MgZnSe2 in P-4m2, Si on Zn's site, an ordered alloy, with the pure elements as reservoirs | HSE06 (remark: not checked against measurements) | formation energy with the Fermi level at midgap: 2.09 eV | most stable charge state with the Fermi level at midgap: 2 e | E_f(q = +2, E_F = E_VBM): -0.85 eV | E_f(q = 0, E_F = E_VBM): 3.04 eV
isolated Pt adatom at the B-type step (triangular microfacet) on Mg(0001) | r2SCAN+rVV10 (remark: this method missed its lab check on barriers; the adatom is metastable, as it's lower once it enters or rearranges the surface) | upper-terrace diffusion barrier (hopping): 0.231 eV | hop barrier for an adatom attached at the step's foot, moving along the step: 0.470 eV | step-descent barrier by hopping, from the upper step edge: 0.756 eV | excess energy of the hop-down transition state over the terrace-hop transition state: 0.526 eV
ordered Mg0.25Zn0.75Se in No. 215, substitutional cadmium on the magnesium site (Cd_Mg), atomically ordered alloy | DD-RSH-CAM | only stable charge state: 0.00 e
pentatitanium trisilicide (Ti5Si3) in No. 193, Cl on Si's site near Si on Ti's site, in place of one Ti atom on the 4d site | RPBE + defect scattering theory (remark: not checked against measurements; only the initial slope, as a whole at.% may add far less; probably only metastable against splitting into two defects) | Tr(Δρ_0)/(3c) (c → 0): 96.2 μΩ cm per at.%
short-circuited Ru(0001)/ZrO2(111)/Ru(0001) capacitor with a polar Pca2_1 film, 10 cation planes thick, hcp Ru strained to fit the film, abrupt single-domain model, polarization counted from cubic fluorite, planes counted from the interface that the polarization points away from | r2SCAN+rVV10 (remark: not checked against measurements) | cation–anion polar displacement along the film normal in cation plane 1: 0.16 Å | cation–anion polar displacement along the film normal in cation plane 2: 0.19 Å | cation–anion polar displacement along the film normal in cation plane 3: 0.18 Å | cation–anion polar displacement along the film normal in cation plane 4: 0.18 Å | cation–anion polar displacement along the film normal in cation plane 5: 0.18 Å | cation–anion polar displacement along the film normal in cation plane 6: 0.18 Å
SiO2 on Si3N4, N atom (bonded to 2 Si at 1.62 to 1.65 Å with an angle of 132°; 3.8 Å from the defect's centre; 2.6 Å into the amorphous Si3N4 from the interface) at a Si dangling bond (backed by two N and one O) with As in place of the Si (charge -2; at the interface) in a stack | PBEsol ΔSCF on HSE06 geometries (remark: atoms' shifts narrowly missed their lab check; one small model of the interface) | N 1s binding energy shift relative to the average inside the defect-free amorphous Si3N4: -2.67 eV | initial-state (IS) core-level shift ΔE_IS of N 1s, with the mean binding energy inside the defect-free amorphous Si3N4 taken as zero: -2.70 eV | screening contribution to the N 1s binding-energy shift with respect to the average inside the a-Si3N4 without the defect: 0.03 eV
GaN(10-10), with one F on each top Ga and one H on each top N, after replacing 2.0 N per nm² by 3 F each, removal of one surface atom as GaF3(g), 0.99 nm² cell | rev-vdW-DF2//r2SCAN+rVV10 (remark: not checked against measurements; a rebuilt layer, which a real surface needn't reach; an upper bound) | removal energy at the easiest site found, with any ligands taken from the surface: 1.63 eV
Ag on Mo's site in free-standing monolayer 2H-MoTe2 | rev-vdW-DF2 (remark: a lower bound, as the guest's own compounds aren't counted; not checked against measurements) | defect formation energy in the neutral charge state, Mo-rich limit, bulk fcc Ag as the Ag reservoir: 3.79 eV | defect formation energy in the neutral charge state, Te-rich limit, bulk fcc Ag as the Ag reservoir: 3.26 eV
the aqueous cleavage of the Si-N bond of Si(CH3)3-NHSiH3 (a cluster model of SiCN) by OH⁻ with N(CH3)4⁺, 3 further explicit waters, etchant at 1 mol/L, its parts already together, associative path | ωB97M-V/SMD//B3LYP-D4 (remark: this method missed its lab check) | electronic energy ΔE of the prereaction complex referenced to the free reactants: -35.2 kJ mol⁻¹ | electronic energy of TS1 (Si–O bond formation) relative to the isolated reactants: 15.6 kJ mol⁻¹ | electronic energy of INT (adduct) relative to infinitely separated reactants: 8.2 kJ mol⁻¹ | relative electronic energy of transition state 2 (Si-N scission and H transfer, separated reactants as zero): 26.0 kJ mol⁻¹ | ΔE_elec of the product complex vs. separated reactants: -82.4 kJ mol⁻¹
monoclinic hafnium oxide in No. 14, barium–tantalum defect pair (Ba_Hf–Ta_Hf), spin magnetic moments of 0 and 1 μB in charge states +1 and 0, respectively | HISS (remark: one charge is never the lowest (negative U); this method missed its lab check) | (1+/0) donor level above the valence band: 2.06 eV | (1+/0) donor level below the conduction band: 4.52 eV
CO adsorbed on zinc-blende ZnS(110) bearing a 1:1 H2S:top-Zn layer in which one third of the H2S is dissociated into SH and H, intact molecule, surface coverage 0.82 nm^-2 | r2SCAN+rVV10 (remark: the surface is metastable, as it has a lower form) | surface deformation energy: 0.00 eV | adsorbate deformation energy: 0.00 eV | interaction energy of the deformed adsorbate and surface: -0.19 eV | nonlocal dispersion contribution to the adsorption energy: -0.09 eV | ΔZPE of adsorption: 0.02 eV | maximum adsorbate vibrational wavenumber (harmonic approximation): 2191 cm-1
(0001) surface of β-Si3N4 bearing 6.0 NH2 and 6.0 NH per square nanometer, band of the N-H stretch of NH bonded to two Si (one mode per cell) at the reacting site after the step N-H* + Hf(OMe)4 → N-Hf(OMe)3* + MeOH, 1.5 nm² surface cell | rev-vdW-DF2 (remark: such values missed their lab check in r2SCAN+rVV10; the product may have lower forms) | harmonic wavenumber: 3402 cm-1
amorphous In-Zn oxide (In:Zn = 2:1), In atom (bonded to 5 O; 2.69 Å from the defect) at interstitial H (charge -1; as a hydroxyl; nearest metals In at 2.4 Å, In at 2.7 Å, In at 2.7 Å, In at 3.3 Å and In at 3.4 Å) | r2SCAN (remark: not checked against measurements; a learned potential made the glass; it may ionize in a larger cell; metals trap two of the electrons, and in HSE06 such forms are almost never as stable as charge +1; without the cell's charged background, about 0.2 eV higher per unit of positive charge; with the core hole its sign may differ) | In 1s BE shift (initial state only) vs. mean In BE of the defect-free film: 0.16 eV | initial-state In 1s core-level shift (CLS) from the same atom's binding energy in the pristine structure: 0.44 eV
h-BN in P63/mmc, B on N's site next to Mg on B's site, at the measured lattice, charge +2, spin 1/2, about Cs symmetry, nucleus: B with 3 N at 1.43 to 1.54 Å, 2.45 Å from the atom with the most spin | HSE06 (remark: in a test radical the isotropic part was over 25% off the all-electron value) | isotropic ¹¹B hyperfine coupling constant: 8.27 MHz | axial part b of the boron-11 hyperfine tensor (where A∥ = a + 2b): -1.19 MHz
reaction RhCp(CO)2* + H* → Rh(CO)2* + CpH* on Rh(100) | harmonic transition-state theory on RPBE//rev-vdW-DF2 (remark: the saddle is only one stage's, and another may be higher; DFT didn't follow the whole path) | log10 of the backward rate constant in site⁻¹ s⁻¹ at 300 °C and unit coverages: 2.3
tungsten (W) in No. 229, Cr randomly substituted for W, 25.0 defects per 100 lattice sites | PBEsol | density: 17.2 g/cc | volume change relative to the perfect crystal with the same number of lattice sites (uncertainty at least 0.5 percentage points): -6.3 %